Calculated properties

According to r2SCAN+rVV10, the etch step (*N)2SiF2 + HF(g) + H2O(g) → (*N)SiF3 + *NH + H2O(g) (HF breaking the Si-N back bond, with H2O as the proton's relay; once the site has reacted with 1 HF) on amorphous Si3N4 with NH2 and NH surface densities of 4.3 and 4.3 nm⁻² (1.16 nm² slab cell, reaction at the Si with starting bonds of 1.59 and 1.60 Å to F and 1.71 and 1.73 Å to N, of which the 1.71 Å one is cleaved) (remark: this method missed its lab check on barriers; a proton is already shared or passed in the adsorbed state; its edge-sharing tetrahedra may be unusually reactive; one patch of a glass that a learned potential made; one site of one small amorphous model; the surface is metastable, as it has a lower form) has an activation barrier (from the adsorbed state) of 1.49 eV.
At the r2SCAN on HSE06 geometries level, N on O's site next to Ta on Hf's site in HfO2 (Pca21) (charge +1, spin 1/2, on the O site with 3 Hf at a mean 2.10 Å, about C1 symmetry, nucleus: O with 1 Ta at 2.14 Å and 3 Hf at 2.16 to 2.28 Å, 2.63 Å from the atom with the most spin) (remark: the electron may be partly the host's own; in a test radical the isotropic part was over 25% off the all-electron value) shows an isotropic ¹⁷O hyperfine coupling a of -19.4 MHz and an axial ¹⁷O hyperfine coupling b (A∥ = a + 2b) of -7.71 MHz.
According to binary-encounter-Bethe (BEB) theory on G0W0 levels//ωB97X-D3(BJ), gaseous GaCl2(OSiMe3) (name: dichloro(trimethylsiloxo)gallium) (remark: not checked against measurements) has a total electron-impact ionization cross section at 100 eV of 22.5 Å², a total electron-impact ionization cross section at 200 eV of 18.0 Å², a total electron-impact ionization cross section at 500 eV of 10.7 Å² and a total electron-impact ionization cross section at 1000 eV of 6.60 Å².
At the LAK on r2SCAN geometries level, a Ga atom (bonded to 4 O at 1.78 to 1.85 Å) in a-GaZnO (Ga:Zn = 5:1) (quenched structure 4, no defects) (remark: such values missed their lab check; a learned potential made the glass) shows a quadrupole coupling C_Q of ⁷¹Ga of -13.1 MHz.
According to r2SCAN+rVV10, a 6-layer WS2 stack with stacking sequence AbA CaC BcB CaC AbA BcB from bottom to top (bottom-up stacking notation, uppercase anions) (remark: not checked against measurements) has a calculated band gap of 1.21 eV.
At the GGA-PBEsol level, rock salt Zn0.67Mg0.33O with Se on 8.33% of the anion sites (fully relaxed, single Zn32Mg16O44Se4 SQS) (remark: the same calculation in r2SCAN+rVV10 missed its lab check) shows an energy relative to the wurtzite phase of 169.6 meV per formula unit.
According to r2SCAN+rVV10 on rescaled rev-vdW-DF2 geometries, O incorporated interstitially just under the mixed Al–Ru termination of RuAl(110) (weakest-bound of 4 O_ads per cell (5.3 nm⁻²) taken to its lowest-energy site with depth between 2.15 and 4.3 Å, the rest remaining O_ads) (remark: the same calculation in rev-vdW-DF2 missed its lab check on pure metals; the slab may have a lower magnetic state) has an energy relative to O on the surface of 2.33 eV.
At the HISS level, O_i in the interfacial region of SiO2 on Si(001) (0.4 Å deep in the Si from interface 1, bonds to 2 Si at charge +2 vs. 2 Si at charge -2) (remark: one site in one model; one charge is only metastable; includes a wider rearrangement of the stack; the defect moves or rebonds away from this site; its depth differs with its charge; the same calculation in HSE06 missed its lab check) shows a transition level above valence band of Si (+2/+1) of -0.01 eV, a transition level above valence band of Si (+2/0) of -1.28 eV and a transition level above valence band of Si (+1/0) of -2.55 eV.
According to HSE06, the lithium-silicon pair (LiAl–SiAl) in 2H-aluminum nitride (charge 0, spin 1/2, about C1 symmetry, nucleus: Al with 4 N at 1.86 to 1.92 Å, 1.88 Å from the atom with the most spin) has a quadrupole coupling eQVzz/h of ²⁷Al of -4.59 MHz, a field-gradient asymmetry η of 0.54, a net spin on the atom (in its Voronoi cell) of -0.001 electrons, a net s spin on the atom (in its PAW sphere) of -0.003 electrons, a net p spin on the atom (in its PAW sphere) of -0.005 electrons and a net d spin on the atom (in its PAW sphere) of 0.004 electrons.
According to r2SCAN+rVV10, the reaction O-H* + O-Zr(OH)3* → (O)2Zr(OH)2* + H2O (condensation; following O-H* + ZrCl4 → O-ZrCl3* + HCl and then O-ZrCl3* + H2O → O-ZrCl2(OH)* + HCl and then O-ZrCl2(OH)* + H2O → O-ZrCl(OH)2* + HCl and then O-ZrCl(OH)2* + H2O → O-Zr(OH)3* + HCl; the grafted Zr is bonded to one O and two OH of the surface) on hydroxylated α-Al2O3(0001) surface bearing 15.3 bridging OH per nm² (simulation cell of area 1.37 nm²) (remark: not checked against measurements) has a reaction energy (to the separated products) of 1.45 eV, a reaction energy (to the separated products, at the best site found) of 1.10 eV, a reaction energy (to the adsorbed products, before desorption) of 0.35 eV and a desorption energy of the gaseous product of 1.09 eV.
At the r2SCAN on r2SCAN+rVV10 geometries level, a Mo atom (in ClMoO2; bonded to 2 O and Cl, and to As of the surface) of the adsorbed product of the step MoO2Cl2 → MoO2Cl* + Cl* on bare InAs (110) substrate (surface coverage 0.64 nm⁻²) (remark: the product may have lower forms) shows a Bader charge of Mo (ground state) of 2.11 e.
According to LAK on r2SCAN geometries, a Ga atom (bonded to 4 O at 1.83 to 1.89 Å) (the lower in coupling of 2 such) in amorphous oxide with a metal composition of In:Ga:Zn = 3:2:1 (quenched structure 8, no defects) (remark: such values missed their lab check; a learned potential made the glass) has a quadrupole coupling C_Q of ⁷¹Ga of -18.8 MHz.
At the r²SCAN level, SiC (F-43m) (in uniaxial strain normal to (111), lateral lattice held) shows a lowest phonon frequency (over a small supercell's wavevectors without the translations, negative if imaginary, at 12% tensile strain) of 8.31 THz.
At the r2SCAN on HSE06 geometries level, aluminum at the boron position (AlB) in hexagonal boron nitride (at the measured lattice, charge -1, spin 1/2, about Cs symmetry, nucleus: N with 3 B at 1.44 to 1.50 Å, 1.5 Å from the atom with the most spin) (remark: this charge is never the stable one; in a test radical the isotropic part was over 25% off the all-electron value) shows an isotropic ¹⁴N hyperfine coupling a of 29.4 MHz and an axial ¹⁴N hyperfine coupling b (A∥ = a + 2b) of 4.10 MHz.
At the HSE06 level, the carbon-strontium pair (CO–SrHf) in HfZrO4 (HZO) (Pc, #7) (polar orthorhombic phase, Hf and Zr in alternate (001) planes, charge -1, spin 1/2, on the O site with 2 Hf and 1 Zr at a mean 2.11 Å, about C1 symmetry, nucleus: O with 2 Hf at 2.13 to 2.28 Å and 2 Zr at 2.18 to 2.20 Å, 2.62 Å from the atom with the most spin) shows a principal ¹⁷O hyperfine value (smallest in size) of -10.3 MHz, a principal ¹⁷O hyperfine value (middle in size) of -10.6 MHz, a principal ¹⁷O hyperfine value (largest in size) of -23.3 MHz and a core-polarization part of the isotropic ¹⁷O hyperfine coupling of 3.22 MHz.
At the RPBE level, Mn in place of Co at the Σ = 5 (310) symmetric tilt grain boundary (tilt axis [001]) in fluorite CoSi2 (one impurity atom per 0.89 nm²) (remark: not checked against measurements) shows a segregation energy from a substitutional site in bulk CoSi2 (negative if bound) (most stable site) of -1.06 eV.
At the DD-r2SCAN level, the oxygen-vacancy pair (OAs–VAs) in zinc-blende gallium arsenide (F-43m, #216) (spin state with total moment 1 μB for defect charge +1 and 0 μB for defect charge 0, metastable form of the defect at charge +1) (remark: one charge is never the lowest (negative U); other motions may carry the capture; one vibration describes it poorly; from an extrapolated curve; such barriers missed their lab check, and real ones can be far lower) shows a Marcus capture barrier (electron capture at charge +1) of 0.20 eV.
At the rev-vdW-DF2 level, AlH(CH3)2 adsorbed on Al/Rh-terminated RhAl(110) precovered with 7.9 CH3 per nm² (1.01 nm² cell) (remark: this method missed its lab check on clean surfaces; a bond is so stretched that an adsorbate may be little more than its pieces; it binds differently on the clean surface) shows a change in adsorption energy from the clean surface (positive if weaker) of 1.92 eV.
At the HSE06 level, the magnesium-tin pair (MgSi–SnSi) in alpha-quartz silica (charge -1, spin 1/2, about C1 symmetry, nucleus: O with 1 Sn at 1.93 Å and 1 Mg at 2.01 Å, with the most spin) (remark: HSE06, which gave the structure, may spread the hole too far) shows an isotropic ¹⁷O hyperfine coupling a of -55.9 MHz, an axial ¹⁷O hyperfine coupling b (A∥ = a + 2b) of -97.2 MHz, a quadrupole coupling eQVzz/h of ¹⁷O of 10.0 MHz, a field-gradient asymmetry η of 0.71, a net spin on the atom (in its Voronoi cell) of 0.640 electrons and a net s spin on the atom (in its PAW sphere) of 0.011 electrons.
According to GGA-PBEsol, a foreign Co atom on the (111) crystal face of Rh (rhodium) (Fm-3m, #225) (substitutional Co in the topmost Rh layer midway between close-packed steps (type B, triangular microfacet), Co–Co spacing 8.0 Å in the step direction, unreconstructed vicinal (332) with 12.3 Å terraces) has a magnetic moment of Co of 1.7 μB.
At the LC-ωPBE-D3(BJ)/SMD//B3LYP-D4 with no outer waters level, the aqueous conversion of [Cd(C6H5O7)(OH)(H2O)]²⁻ (roughly trigonal bipyramidal, singlet, ligand bound by 1 alcohol OH and 2 carboxyl O, protonated at coordinated alcohol O) to [Cd(C6H5O7)(OH)(H2O)2]²⁻ (trigonal bipyramidal, singlet, ligand bound by 1 alcohol OH and 1 carboxyl O, protonated at coordinated alcohol O) (balanced by liquid water; ligand, in any protonation state: citrate) (remark: not checked against measurements) shows a standard Gibbs energy change at 25 °C of 21.4 kJ/mol.
At the HSE06 level, C on O's site next to Si on Zr's site in monoclinic ZrO2 (P21/c) (in its lowest form at each charge) (remark: its two charges lie on unlike sites or axes; not checked against measurements) shows a transition level above valence band (+2/-2) of 3.49 eV, a pressure coefficient of the transition level's height above the valence band (+2/-2) of 14 meV/GPa and a pressure coefficient of the transition level's depth below the conduction band (+2/-2) of -18 meV/GPa.
At the BEEF-vdW on rev-vdW-DF2 geometries level, an ordered monolayer of the sulfonic acid C12H26O3S (R-SO3H → RSO3* + ½ H2, R = dodecyl) on bare Al(111) surface (surface density 4.84 molecules per nm², 1 in each cell) (remark: not checked against measurements; a thicker slab binds a little more weakly) shows a reaction energy per molecule (from the uncoated surface and the gas, negative if favourable) of -2.41 eV.
At the binary-encounter-Bethe (BEB) theory on G0W0 levels//ωB97X-D3(BJ) level, gaseous BMe2Ph (name: dimethyl(phenyl)borane) (remark: not checked against measurements) shows a total electron-impact ionization cross section at 70 eV of 22.7 Å², a total electron-impact ionization cross section at 100 eV of 21.9 Å², a total electron-impact ionization cross section at 200 eV of 17.1 Å², a total electron-impact ionization cross section at 500 eV of 9.90 Å² and a total electron-impact ionization cross section at 1000 eV of 5.97 Å².
According to RPBE//rev-vdW-DF2, an adlayer of MeCp on Al-terminated D023-ZrAl3(110) (A = 2.45 nm²) (remark: not checked against measurements) has a mean formation energy per adsorbate (2.9 per nm², against CH4(g) and H2(g)) of 7.27 eV, a mean formation energy per adsorbate (4.1 per nm², against CH4(g) and H2(g)) of 7.53 eV and a mean formation energy per adsorbate (4.5 per nm², against CH4(g) and H2(g)) of 7.89 eV.
At the r2SCAN+rVV10 level, the etch step (*Si)2(*SiH)SiH + H(g) → (*Si)(*SiH)SiH2 + *Si• (H• breaking the Si-Si back bond; biaxially strained by +2%) on hydrogen-passivated Si(100)-2×1 surface with one hydrogen atom on each dimer atom (in-plane cell area of 1.23 nm²) shows a zero-point correction to the reaction energy (from the separated reactants to the product) of 0.19 eV.
According to r2SCAN+rVV10, the reaction Zr(NMe2)4 → Zr(NMe2)3* + NMe2* (dissociative adsorption) on clean ZnO(10-10) surface (wurtzite, B4) (surface supercell of 1.34 nm²) (remark: crowded by its periodic images; the saddle covers only a later part of the step) has a zero-point correction to the activation barrier (from the adsorbed state) of 0.00 eV and a zero-point correction to the transition-state energy (relative to the separated reactants) of -0.03 eV.
At the rev-vdW-DF2 level, Nb6 on S-deficient monolayer MoS2 (freestanding, one S vacancy per 16 top S sites) (lowest-lying isomer found, unreacted with the support) (remark: the same calculation in r2SCAN+rVV10 missed its lab check; rests on an intact structure that is metastable against reacting with the surface; the program warned about an electronic state) shows a binding energy per atom against free atoms (positive if bound) of 5.62 eV.
At the PBEsol on r2SCAN geometries level, a recoiling Ga atom in GaN (P63mc) (wurtzite structure, bonded to 4 N, 192-atom cell at 0 K, kicked along [-0.52 1 -0.48 0.13], 41° from pointing at a bonded neighbour, on a line that passes 0.5 Å from the Ga atom 3.2 Å ahead, one trajectory after a recoil of 46.9 eV) (remark: not checked against measurements) shows a potential energy over the perfect crystal's (at the trajectory's highest frame) of 34.39 eV.
According to r²SCAN, aluminum on the arsenic site (AlAs) in zinc-blende aluminum arsenide (F-43m, #216) (overall spin moment 2 μB when the defect charge is 0, 1 μB when it is -1) has a mass-weighted displacement ΔQ between the charge states (0/-1) of 2.49 amu^½ Å and a largest displacement of an atom between the charge states (0/-1) of 0.14 Å.
According to r2SCAN+rVV10, the reaction Zn-O + HF → Zn-F + H-O of one molecule with one Zn-O bond in ZnSnO3 in non-crystalline form (one typical site: 1.99 Å bond, attacked Zn with 4 O neighbors, leaving O with 4 Zn neighbors, angles to the bond 90°, 109° and 113°) (remark: this method missed its lab check on reaction energies; a learned potential made the glass; other bonds change too; the search is unsure in glasses with a metal; the molecule falls apart with no barrier) has a reaction energy (from the free gas and the empty glass, negative if favourable) of -0.08 eV.
At the LAK on r2SCAN geometries level, an O atom (of a hydroxyl; neighbours Ga at 1.89 Å (which has 4 O), Zn at 2.01 Å (4 O), Zn at 2.25 Å (4 O); H at 1.011 Å; 1.01 Å from the defect) at interstitial H (charge +1; as a hydroxyl; nearest metals Ga at 2.3 Å, Zn at 2.4 Å, Zn at 2.5 Å, Ga at 2.7 Å and Ga at 2.8 Å) in a-GaZnO (Ga:Zn = 1:1) (remark: such values missed their lab check; a learned potential made the glass; the sign means little, as η is near 1) shows a quadrupole coupling C_Q of ¹⁷O of 4.31 MHz and a field-gradient asymmetry η of 0.90.